Computed values

Formula & Functional & Remark & Result \\
\hline
single He atom on a freestanding 1H-WSe2 monolayer with one Se vacancy in the top surface & RPBE-D3(0) on r2SCAN+rVV10 geometries & r2SCAN+rVV10 missed its lab check on the few such cases measured; partly strain, at r2SCAN+rVV10's lattice constant & energy of the penetration transition state with respect to the free gas 5.17 eV; transition-state energy above the upper-side physisorption well for passing through the sheet 5.21 eV \\
one H2 molecule on free-standing monolayer 1H-WS2 with a vacancy of one W and three of its S neighbours (cut from the upper face) & r2SCAN+rVV10 & r2SCAN+rVV10 missed its lab check on the few such cases measured; the defect has reconstructed, with an atom moved to another site; one such state, which may not be the lowest & E(dissociated, chemisorbed) − E(free gas + sheet) -0.38 eV \\